- ferroelectric orthorhombic HfO₂, nearest-neighbor v_O–v_O pair, charge -1, spin 1/2, on the O site with 4 Hf at a mean 2.18 Å and the O site with 4 Hf at a mean 2.18 Å, about C1 symmetry, nucleus: Hf with 7 O at 2.03 to 2.26 Å, 3.48 Å from the atom with the most spin: DD-PBE0 on HSE06 geometries (remark: hardly checked against measurements for such a metal; this charge is never the stable one; the electron may be partly the host's own; the orbital term is left out, and may be large; the isotropic part lacks core polarization) isotropic hyperfine coupling constant of ¹⁷⁷Hf 12.3 MHz, b(¹⁷⁷Hf) in A∥ = a + 2b -0.42 MHz